First-principles data

With r2SCAN, we obtain for MoGeSi (No. 43) an electronic density of states near the Fermi level (within about 0.2 eV) of 0.232 states/eV per atom, a free-carrier plasma energy averaged over all directions of 1.887 eV and a direction-averaged ρλ of 51.15 10⁻¹⁶ Ω m².
With r2SCAN, we obtain for Ru$_{5}$Ge (No. 10) (-1% strain applied along the [010] axis) an electronic density of states near the Fermi level (within about 0.2 eV) of 1.034 states/eV per atom, an energy difference ΔE with respect to the unstrained lattice of 1.050 meV/atom and a uniaxial normal stress (compression negative) of -2.415 GPa.